r2SCAN predicts that a Ga atom (bonded to 4 O; 3.75 Å from the defect) at interstitial H (charge +1; as a hydroxyl; nearest metals Ga at 2.4 Å, In at 2.7 Å, Ga at 2.8 Å, Zn at 2.9 Å and Ga at 2.9 Å) in amorphous InGaZnO4 of low density (5.53 g/cm³) (remark: not checked against measurements; a learned potential made the glass; without the cell's charged background, about 0.2 eV higher per unit of positive charge; with the core hole its sign may differ) has an initial-state chemical shift of the Ga 1s binding energy from its mean in the defect-free film of 0.30 eV and a change in the atom's initial-state Ga 1s binding energy on introducing the defect of 0.04 eV. r2SCAN+rVV10 predicts that 4H-AgNbO$_3$ (stress-free, space group Ama2) (remark: not checked against measurements; the 4H hexagonal cell's phonons weren't tested) has a mean bond distance around Ag of 2.248 angstrom, an effective coordination number (ECN) of silver of 3.2, a mean bond distance around Nb of 1.989 angstrom and an effective coordination number (ECN) of niobium of 5.9.